formula; system; theory; remark; ground-state intrinsic atomic orbital (IAO) charge on the silicon atom [e]
SiO₂ on the (0001) and (000-1) surfaces of 4H-SiC; "Si atom (bonded to 1 O at 1.66 Å and 2 C at 1.88 Å; 1.8 Å from the defect's centre; 0.9 Å into the 4H-SiC from the interface at the Si face (0001) of 4H-SiC) at a C vacancy (charge 0; 1.3 Å into the 4H-SiC from the interface at the Si face (0001) of 4H-SiC) in a stack"; HSE06 hybrid DFT; "one small model of the interface; atoms move off their sites"; 1.05
(001)Si/HfSiO₄ structure; "Si atom (bonded to 1 O at 1.67 Å and 2 Si at 2.32 Å; 0.0 Å from the defect's centre; 0.7 Å into the Si from the interface) at a Si dangling bond (backed by two Si and one O) (charge 0; spin moment 1 μB; 0.7 Å into the Si from the interface) in a stack"; HSE06 hybrid DFT; one small model of the interface; 0.49
SiO2 on Si(001); "Si atom (bonded to 1 O at 1.60 Å and 2 Si at 2.28 Å; 0.0 Å from the defect's centre; 1.7 Å into the Si from the interface) at a Si dangling bond (backed by two Si and one O) (charge +1; 1.7 Å into the Si from the interface) in a stack"; HSE06 hybrid DFT; one small model of the interface; 0.84
Si₀.₇₅Ge₀.₂₅(001)/SiO₂ heterostructure with the Si₀.₇₅Ge₀.₂₅ epitaxially strained to Si; "Si atom (bonded to 3 Si at 2.34 to 2.36 Å and 1 Ge at 2.37 Å; 4.9 Å from the defect's centre; 7.6 Å into the Si0.75Ge0.25 from the interface) at interstitial H (charge +1; 6.8 Å into the Si0.75Ge0.25 from the interface) in a stack"; HSE06 hybrid DFT; "one small model of the interface; the alloy is an ordered stand-in"; 0.02